r2SCAN gives La2AuGa3Al4 (P-4m2) an occupation n_4s per Ga atom of 1.0, a band center ε_4s − EF of occupied Ga states of -7.24 eV, an occupation n_4p per Ga atom of 2.3, a band center ε_4p − EF of occupied Ga states of -3.34 eV, an occupation n_3p per Al atom of 2.0 and a band center ε_3p − EF of occupied Al states of -3.72 eV.

r2SCAN predicts that Ni5FeAs (P4/mmm) has an occupation n_4p per As atom of 3.9 and a band center ε_4p − EF of occupied As states of -5.20 eV.

r2SCAN predicts that Zn2Tb (Imma) has an occupation n_5d per Tb atom of 2.7, a band center ε_5d − EF of occupied Tb states of -1.89 eV, an occupation n_3d per Zn atom of 9.9 and a band center ε_3d − EF of occupied Zn states of -7.22 eV.

r2SCAN gives Ga2Pt9Ni (P4/mmm) an occupation n_3d per Ni atom of 8.7, a band center ε_3d − EF of occupied Ni states of -2.24 eV, an occupation n_5d per Pt atom of 8.9, a band center ε_5d − EF of occupied Pt states of -3.53 eV, an occupation n_4s per Ga atom of 1.2 and a band center ε_4s − EF of occupied Ga states of -7.12 eV.